Simulation summary

crystal	case	functional	remark	⁶⁷Zn C_Q [MHz]	η_Q
glassy InGaZnO4	Zn atom (bonded to 4 O; to 5 O without the defect; 2.58 Å from the defect) at an O vacancy (charge +2; the missing O was bonded to 1 In and 3 Zn; nearest metals Zn at 2.0 Å, Zn at 2.1 Å, In at 2.3 Å, Zn at 2.6 Å and In at 3.2 Å)	r²SCAN	such values missed their lab check; a learned potential made the glass	-15.1	0.49